L12 titanium trialuminide in Pm-3m, -3% [110] uniaxial strain | EAM (force field) | lowest optical phonon at the zone centre (negative if imaginary): 221.5 cm⁻¹
tetragonal Co2AuSn in P4/mmm | LDA | lowest optical phonon at the zone centre (negative if imaginary): 95.31 cm⁻¹
VTa8 in I4/mmm | PET-OMat-S (machine-learned potential) | lowest optical phonon at the zone centre (negative if imaginary): 71.76 cm⁻¹
V2PdLi in P4/mmm | GGA-PBEsol | lowest optical phonon at the zone centre (negative if imaginary): 107.9 cm⁻¹
tetragonal SrMgPd2Hg in I-4m2 | PET-MAD-S 1.6 (machine-learned potential) | lowest optical phonon at the zone centre (negative if imaginary): 76.17 cm⁻¹
WCo7 in I4/mmm | PET-OMat-S (machine-learned potential) | lowest optical phonon at the zone centre (negative if imaginary): 130.9 cm⁻¹
layered lithium chromium oxide in R-3m, +0.8% [0001] uniaxial strain | MACE-MPA-0 (machine-learned potential) (remark: not the ground state) | lowest optical phonon at the zone centre (negative if imaginary): 146.8 cm⁻¹
trigonal SnO2 (tin dioxide) in P-3m1 | r2SCAN+D3(BJ) | lowest optical phonon at the zone centre (negative if imaginary): 422.0 cm⁻¹